First-principles data

Task: estimate the ωB97X-D3(BJ) result for gaseous GeH2(OMe)2⁻ (doublet, anion of: dimethoxygermane) (remark: the ion is at best metastable).
Answer: Hirshfeld spin population on each methoxo ligand 0.18